{"formula": "3C-SiC", "case": "substitutional scandium on the silicon site, 3C polytype, charge 0, spin 1/2, about C3v symmetry", "xc": "DD-PBE0 on HSE06 geometries", "net unpaired spin on all carbon atoms combined [electrons]": 0.85, "net unpaired spin on all scandium atoms combined [electrons]": 0.11, "net unpaired spin on all silicon atoms combined [electrons]": 0.04}